At the HSE06 on r²SCAN geometries level, an O atom (bonded to 2 In and 1 Zn; 3.53 Å from the defect) at an O vacancy (charge 0; the missing O was bonded to 1 In, 1 Ga and 2 Zn; nearest metals Zn at 1.7 Å, Ga at 1.8 Å, Zn at 2.3 Å, In at 2.4 Å and Zn at 2.9 Å) in amorphous InGaZnO₄ cooled from the melt at 3 K/ps (remark: such values missed their lab check; a learned potential made the glass) shows a quadrupole coupling C_Q of ¹⁷O of 4.35 MHz.